DFT results

formula & symmetry & system & theory & surface energy [J/m2] \\
\hline
(110) tetragonal MoGeSi surface & I4mm & 11.5 Å thick film & PET-OMAD-S (machine-learned potential) & 1.85 \\
(100) orthorhombic In2BAs3 surface & Imm2 & 9.8 Å thick film & DFT-PBEsol & 0.41 \\